Computed values

compound; space group; method; perceptual lightness L*; a*; yellowness (b*); chroma in the CIE L*a*b* colour space
NiV2Se4S2; C2/m; r2SCAN+rVV10; 70; 2; -1; 2
Mg2HfNbN4; P2/m; r²SCAN; 49; -1; -21; 21
Y2AlSi3; #69; r²SCAN; 84; -1; 7; 7
Fe2IrAl; #216; r²SCAN; 81; -1; 11; 11
Fe4Ni3; #139; r²SCAN; 82; -1; 4; 4
Ni2Zn3; #166; r²SCAN; 76; 3; 10; 10
ordered YIn0.75Al0.25; #123; r²SCAN; 82; 1; -1; 1
Fe4CoSi; P4/mmm; r²SCAN; 81; -1; 8; 8
La3Rh2Ge7; Cmmm; r²SCAN; 78; -1; 2; 3
Pd8SiP2; #12; r²SCAN; 78; -1; 6; 6
Hf3NiC; Cmcm; r²SCAN; 78; -2; 11; 11
Sr3Ga4; Immm; r²SCAN; 74; 3; 4; 5
TiAl3; P63/mmc; r²SCAN; 77; 2; -2; 2
In3Te2Se; #139; r2SCAN+rVV10; 66; -7; -21; 22
Ca4Ir7As6; #229; r²SCAN; 74; 6; -2; 7
SrSb; #189; r2SCAN+rVV10; 70; 0.00; -2; 2
Ba2PdPt4Sb3; #115; r²SCAN; 76; -7; 5; 8
Ca2Ir2Al; #15; r²SCAN; 72; 1; 1; 1
MnRu2Zn; #123; r²SCAN; 82; 2; 1; 2
La7Mg; #225; r²SCAN; 89; -2; 1; 2
Y2IrAl; #11; r²SCAN; 77; 4; 9; 10
cubic NiAs2; -; r²SCAN; 82; -1; 0.00; 1
La3Pt2Si2N3; #139; r²SCAN; 61; -3; 1; 3
Ba2IrPdAl4; #38; r²SCAN; 73; 4; 10; 11
Mg4PtAu3; P4/mmm; r²SCAN; 93; 0.00; 2; 2
Hf4Ru3Zn; #47; r²SCAN; 78; 3; 5; 6
GdPd; Cmcm; r²SCAN; 76; -1; 8; 9
Y6PtSe3S2; #12; r²SCAN; 67; 5; 27; 27
La3Pt2Sn4; #12; r²SCAN; 72; 2; 0.00; 2
CaAu2In; #194; r²SCAN; 86; -4; 21; 21
HfMoAg; P4/nmm; r²SCAN; 80; -2; -1; 2
Ca4CuAg3; #25; r²SCAN; 87; -1; 4; 5